First-principles data

r2SCAN gives an O atom (neighbours Ga at 1.86 Å (which has 4 O), Zn at 2.06 Å (3 O), Zn at 2.09 Å (4 O), In at 2.20 Å (4 O); 6.91 Å from the defect) at an O vacancy (charge +1; the missing O was bonded to 1 In, 1 Ga and 2 Zn; nearest metals Ga at 2.0 Å, In at 2.1 Å, Zn at 2.7 Å, Zn at 2.8 Å and In at 3.3 Å) in a-InGaZnO4 at a low density of 4.75 g/cm³ (remark: a learned potential made the glass; this form is never the stable one in HSE06) a local s spin magnetization inside the PAW sphere of 0.008 electrons and an atomic p spin population (PAW sphere) of 0.048 electrons.
HSE06 on r2SCAN geometries gives an O atom (neighbours Zn at 1.91 Å (which has 4 O), Zn at 2.06 Å (4 O), Zn at 2.07 Å (4 O), In at 2.14 Å (2 O); 3.1 Å from the defect) at an O vacancy holding one H (charge 0; as H on metal; the missing O was bonded to 2 In and 2 Zn; nearest metals In at 1.6 Å, In at 2.1 Å, Zn at 2.3 Å, Zn at 3.1 Å and Zn at 3.5 Å) in a-InGaZnO (In:Ga:Zn = 5:1:6) (remark: a learned potential made the glass; it may ionize in a larger cell; this form is never the stable one in HSE06) a local s spin magnetization inside the PAW sphere of 0.006 electrons and an atomic p spin population (PAW sphere) of 0.053 electrons.
HSE06 on r2SCAN geometries gives an O atom (neighbours Ga at 1.94 Å (which has 5 O), Ga at 1.96 Å (4 O), In at 2.20 Å (4 O), In at 2.54 Å (6 O); 2.74 Å from the defect) at an O vacancy with one H 2.8 Å away (charge 0; as H on metal; the missing O was bonded to 1 In, 1 Ga and 2 Zn; the metals nearest to the vacant site are Ga at 2.0 Å, In at 2.0 Å, Zn at 2.2 Å, Zn at 2.5 Å and In at 3.6 Å) in a-InGaZnO (In:Ga:Zn = 3:2:1) (remark: a learned potential made the glass; it may ionize in a larger cell; this form is never the stable one in HSE06) a local s spin magnetization inside the PAW sphere of 0.014 electrons and an atomic p spin population (PAW sphere) of 0.084 electrons.
HSE06 on r2SCAN geometries predicts that a Zn atom (neighbours O at 1.87, 1.91, 2.03 and 2.05 Å; nearest metal Zn at 2.72 Å; 6.49 Å from the defect) at an O vacancy holding one H (charge 0; as H on metal; the missing O was bonded to 2 Ga and 1 Zn; nearest metals Ga at 1.8 Å, Ga at 1.9 Å, Zn at 3.3 Å, Ga at 3.3 Å and Ga at 3.3 Å) in amorphous Ga-Zn oxide (Ga:Zn = 2:1) (remark: a learned potential made the glass; the structure isn't a minimum in HSE06; it may ionize in a larger cell; this form is never the stable one in HSE06) has a local s spin magnetization inside the PAW sphere of 0.003 electrons, an atomic p spin population (PAW sphere) of 0.002 electrons and a d-projected spin population within the atomic PAW sphere of 0.001 electrons.
LAK on r2SCAN geometries gives a Zn atom (neighbours O at 1.92, 1.95, 1.95 and 2.05 Å; nearest metal Ga at 3.06 Å; 5.05 Å from the defect) at an O vacancy holding one H (charge 0; as H on metal; the missing O was bonded to 4 Zn; nearest metals Zn at 2.0 Å, Zn at 2.0 Å, Zn at 2.1 Å, Zn at 2.3 Å and Zn at 3.5 Å) in a-Ga-Zn-O (cation ratio Ga:Zn = 1:5) (remark: a learned potential made the glass; it may ionize in a larger cell; this form is never the stable one in HSE06) a local s spin magnetization inside the PAW sphere of 0.003 electrons, an atomic p spin population (PAW sphere) of 0.002 electrons and a d-projected spin population within the atomic PAW sphere of 0.002 electrons.
LAK on r2SCAN geometries gives an H atom (neighbours Zn at 1.65 Å (which has 3 O), Zn at 1.71 Å (3 O); nearest O at 2.91 and 2.96 Å) at an O vacancy holding one H (charge 0; as H on metal; the missing O was bonded to 1 Ga and 2 Zn; nearest metals Zn at 1.7 Å, Ga at 1.9 Å, Zn at 2.3 Å, Zn at 3.2 Å and Zn at 3.4 Å) in a-Ga-Zn-O (cation ratio Ga:Zn = 1:2) (remark: a learned potential made the glass; it may ionize in a larger cell; this form is never the stable one in HSE06) a local s spin magnetization inside the PAW sphere of 0.041 electrons.
LAK on r2SCAN geometries gives an O atom (neighbours Ga at 1.87 Å (which has 4 O), Ga at 1.88 Å (2 O), Zn at 1.98 Å (4 O); 2.81 Å from the defect) at an O vacancy with one H 2.8 Å away (charge 0; as H on metal; the missing O was bonded to 2 In and 1 Ga; the metals nearest to the vacant site are Ga at 1.8 Å, Ga at 2.3 Å, In at 2.4 Å, Zn at 2.5 Å and In at 2.9 Å) in a-InGaZnO (In:Ga:Zn = 4:2:3) (remark: a learned potential made the glass; it may ionize in a larger cell; this form is never the stable one in HSE06) a local s spin magnetization inside the PAW sphere of 0.007 electrons and an atomic p spin population (PAW sphere) of 0.048 electrons.
HSE06 on r2SCAN geometries gives an H atom (neighbours In at 1.79 Å (which has 4 O), In at 2.27 Å (5 O); nearest O at 2.29 and 2.72 Å) at an O vacancy holding one H (charge 0; as H on metal; the missing O was bonded to 4 In; nearest metals In at 2.0 Å, In at 2.3 Å, In at 2.4 Å, Ga at 3.4 Å and Ga at 3.6 Å) in a-In-Ga-O (cation ratio In:Ga = 1:2) (remark: a learned potential made the glass; it may ionize in a larger cell; this form is never the stable one in HSE06) a local s spin magnetization inside the PAW sphere of 0.005 electrons.
r2SCAN predicts that an O atom (neighbours Ga at 1.95 Å (which has 4 O), Zn at 2.02 Å (5 O), Zn at 2.11 Å (4 O), Zn at 2.24 Å (4 O); 1.94 Å from the defect) at an O vacancy holding one H (charge 0; as H on metal; the missing O was bonded to 1 Ga and 3 Zn; nearest metals Zn at 1.5 Å, Ga at 2.0 Å, Zn at 2.5 Å, Ga at 3.1 Å and Zn at 3.1 Å) in a-InGaZnO (In:Ga:Zn = 1:3:6) (remark: a learned potential made the glass; this form is never the stable one in HSE06) has a local s spin magnetization inside the PAW sphere of 0.008 electrons and an atomic p spin population (PAW sphere) of 0.124 electrons.
r2SCAN gives an O atom (neighbours Zn at 1.91 Å (which has 4 O), Ga at 1.97 Å (4 O), Zn at 2.11 Å (5 O), In at 2.15 Å (6 O); 3.38 Å from the defect) at an O vacancy holding one H (charge 0; as H on metal; the missing O was bonded to 1 In, 1 Ga and 1 Zn; nearest metals Zn at 1.7 Å, Ga at 2.0 Å, In at 2.6 Å, Ga at 3.1 Å and Ga at 3.3 Å) in a-InGaZnO (In:Ga:Zn = 1:2:1) (remark: a learned potential made the glass; it may ionize in a larger cell; this form is never the stable one in HSE06) a local s spin magnetization inside the PAW sphere of 0.005 electrons and an atomic p spin population (PAW sphere) of 0.036 electrons.
LAK on r2SCAN geometries predicts that an In atom (neighbours O at 2.03, 2.04, 2.11, 2.24 and 2.44 Å; nearest metal In at 3.00 Å; 3.77 Å from the defect) at an O vacancy holding one H (charge 0; as H on metal; the missing O was bonded to 4 In; nearest metals In at 1.8 Å, In at 2.4 Å, In at 2.7 Å, In at 2.7 Å and Zn at 3.4 Å) in a-In-Zn-O (cation ratio In:Zn = 5:1) (remark: a learned potential made the glass; it may ionize in a larger cell; this form is never the stable one in HSE06) has a local s spin magnetization inside the PAW sphere of 0.000 electrons, an atomic p spin population (PAW sphere) of 0.004 electrons and a d-projected spin population within the atomic PAW sphere of 0.009 electrons.
LAK on r2SCAN geometries predicts that an O atom (neighbours Ga at 1.84 Å (which has 4 O), Zn at 1.87 Å (4 O), Ga at 1.91 Å (3 O); 2.93 Å from the defect) at an O vacancy holding one H (charge 0; as H on metal; the missing O was bonded to 3 Ga; nearest metals Ga at 2.0 Å, Ga at 2.0 Å, Ga at 2.1 Å, Ga at 3.2 Å and Ga at 3.4 Å) in a-Ga-Zn-O (cation ratio Ga:Zn = 5:1) (remark: a learned potential made the glass; it may ionize in a larger cell; this form is never the stable one in HSE06) has a local s spin magnetization inside the PAW sphere of 0.016 electrons and an atomic p spin population (PAW sphere) of 0.041 electrons.